DFT results

At the r2SCAN level, the (0001) surface of Ti8C5 in R-3m (ending in 4 Ti over 4 C and, on the other side, ending in C over 4 Ti) shows a mean surface energy of 2.59 J/m² and a mean tensile surface stress averaged over directions of 0.2 N/m.
According to r2SCAN+rVV10, the (100) face of anti-Th3P4-type Sb3Y4 (terminated by half a plane of Y over Sb and, on the other side, terminated by half a plane of Y over 2 Sb) has a mean surface energy of 1.06 J/m² and a mean tensile surface stress averaged over directions of 0.3 N/m.